At the r²SCAN+rVV10 level, hydroxylated m-HfO2(001) (7.6 bridging OH/nm²) after adsorption of 5.7 HCl/nm² (surface area of 1.05 nm² per cell) (remark: a rebuilt layer, which a real surface needn't reach; from a provisional projection) shows a ⟨ICOHP⟩ of intact O–Hf back bonds, before modification, surface O sites taking up 1 added H of -6.24 eV and a mean ICOHP of the intact O–Hf back bonds after modification, for surface O bonded to 1 added H of -4.63 eV.